{"formula": "KAs4O6I", "sg": "P6/mmm, hexagonal", "xc": "DFT (PBEsol)", "lowest optical phonon at the zone centre (negative if imaginary) [cm⁻¹]": 38.67}
{"formula": "Ga2PAs", "sg": "Pmn21", "case": "-2% biaxial strain in the (001) plane", "xc": "DFT (PBEsol)", "lowest optical phonon at the zone centre (negative if imaginary) [cm⁻¹]": 68.16}
{"formula": "In3Al3P4As2", "sg": "Cm, monoclinic", "xc": "PET-OMat-S+D3(BJ) (machine-learned potential)", "lowest optical phonon at the zone centre (negative if imaginary) [cm⁻¹]": 50.51}
{"formula": "AsI3", "sg": "R-3", "case": "at 2 GPa", "xc": "DFT-LDA", "lowest optical phonon at the zone centre (negative if imaginary) [cm⁻¹]": 49.78}
{"formula": "lithium bismuthate", "sg": "R-3c, rhombohedral", "xc": "DFT (PBEsol)", "lowest optical phonon at the zone centre (negative if imaginary) [cm⁻¹]": -171.1}
{"formula": "Mg2Cd3STe4", "sg": "Cm, monoclinic", "xc": "PET-MAD-S 1.6 (machine-learned potential)", "lowest optical phonon at the zone centre (negative if imaginary) [cm⁻¹]": 32.32}
{"formula": "Al3PAs2", "sg": "P3m1, trigonal", "xc": "DFT (PBE)", "lowest optical phonon at the zone centre (negative if imaginary) [cm⁻¹]": 68.33, "mean electronic relative permittivity": 9.035, "long-wavelength refractive index (mean over directions)": 3.006, "birefringence (extraordinary less ordinary index)": -0.003}
{"formula": "1T-hafnium disulfide", "sg": "P-3m1, trigonal", "xc": "PBE+D3(BJ)", "lowest optical phonon at the zone centre (negative if imaginary) [cm⁻¹]": 156.7}
{"formula": "ordered In0.5Ga0.5N", "sg": "P3m1, trigonal", "case": "uniaxially strained by -1.2% along [0001]", "xc": "PET-OMAD-S+D3(BJ) (machine-learned potential)", "lowest optical phonon at the zone centre (negative if imaginary) [cm⁻¹]": 100.8}
{"formula": "ordered Cd0.5Hg0.5Se", "sg": "P3m1, trigonal", "case": "uniaxially strained by +1.2% along [1-100]", "xc": "Stillinger-Weber (force field)", "lowest optical phonon at the zone centre (negative if imaginary) [cm⁻¹]": 58.46}
{"formula": "SrPbZrNbO6", "sg": "I-4, tetragonal", "xc": "MACE-MPA-0 (machine-learned potential)", "lowest optical phonon at the zone centre (negative if imaginary) [cm⁻¹]": -67.19}
{"formula": "PZT 50/50", "sg": "P4/mmm, tetragonal", "xc": "MACE-MPA-0 (machine-learned potential)", "lowest optical phonon at the zone centre (negative if imaginary) [cm⁻¹]": -255.9}
{"formula": "ordered W0.25Mo0.75S2", "sg": "P-6m2, hexagonal", "xc": "rVV10", "lowest optical phonon at the zone centre (negative if imaginary) [cm⁻¹]": 18.49}
{"formula": "Ga3As2Bi", "sg": "I-4m2, tetragonal", "xc": "PET-OMAD-S+D3(BJ) (machine-learned potential)", "lowest optical phonon at the zone centre (negative if imaginary) [cm⁻¹]": 42.04}
{"formula": "TaMo", "sg": "Cmmm, orthorhombic", "case": "[100], [010] shear strain component = +3.6%", "xc": "DFT (PBE)", "lowest optical phonon at the zone centre (negative if imaginary) [cm⁻¹]": 166.3}
{"formula": "Na2Sb2O3Se", "sg": "Imm2", "xc": "MACE-MPA-0 (machine-learned potential)", "lowest optical phonon at the zone centre (negative if imaginary) [cm⁻¹]": -322.2}
{"formula": "Cr3AlN", "sg": "Pm-3m, cubic", "xc": "MACE-MPA-0 (machine-learned potential)", "lowest optical phonon at the zone centre (negative if imaginary) [cm⁻¹]": 79.78}
{"formula": "WSSe", "case": "2D sheet", "xc": "SCAN", "lowest optical phonon at the zone centre (negative if imaginary) [cm⁻¹]": 205.7}
{"formula": "1T-HfSe2", "sg": "P-3m1", "xc": "CHGNet 0.3.0+D3(BJ) (machine-learned potential)", "lowest optical phonon at the zone centre (negative if imaginary) [cm⁻¹]": 88.62}
{"formula": "SnPbO2", "sg": "P4mm, tetragonal", "case": "(001)-plane biaxial strain: -1.5%", "xc": "r2SCAN+rVV10", "lowest optical phonon at the zone centre (negative if imaginary) [cm⁻¹]": 103.8}
{"formula": "InAlAsSb", "sg": "P3m1, trigonal", "xc": "r2SCAN+D4", "lowest optical phonon at the zone centre (negative if imaginary) [cm⁻¹]": 46.04}
{"formula": "KYTiO4", "sg": "P4/nmm", "xc": "MACE-MPA-0 (machine-learned potential)", "lowest optical phonon at the zone centre (negative if imaginary) [cm⁻¹]": -68.89}
{"formula": "chalcopyrite BeSiAs2", "xc": "DFT (PBE)", "lowest optical phonon at the zone centre (negative if imaginary) [cm⁻¹]": 120.2}
{"formula": "TaW3S7Se", "sg": "P3m1, trigonal", "xc": "GFN1-xTB (tight binding)", "lowest optical phonon at the zone centre (negative if imaginary) [cm⁻¹]": 11.06}